* MgCu2SiO3Se (Cm): r2SCAN mean distance from the O site to its 4 nearest neighbours 2.024 Å